First-principles data

LiTaO3 (space group R-3c), +4.5% biaxial strain in the (0001) plane, other dimensions held | HSE06@PBE | calculated smallest direct gap: 4.931 eV; vs expt.: unstrained LiTaO3 (R3c): smallest direct gap 4.9 eV (298 K)
orthorhombic In₂B₃N₅ (space group Fmm2), under 0.5 GPa | HSE06@PBE | calculated band gap: 2.96 eV
tetragonal Sr₂TiNbO₆ (space group P4/mmm), +2.4% biaxial strain parallel to (110) | WC | volume: 13.0 Å³ per atom
Mg8S7Se (space group P3m1), +1% uniaxial strain along [1-100], other dimensions held | PBE | calculated band gap: 2.56 eV
monoclinic ordered In₀.₅Al₀.₅As₀.₇₅Sb₀.₂₅ (space group Pm) | PBEsol+D3(BJ) | volume: 26.2 Å³ per atom
Ba2SnGeF12 (space group C2/m) | HSE06@PBE | calculated band gap: 7.72 eV
AlBP2 (space group P-3m1), at 6 GPa | PBE+D3(BJ) | change in volume: -10.45 %
Li2P3 (space group C2/m) | rev-vdW-DF2 | electron effective mass: 0.31 electron masses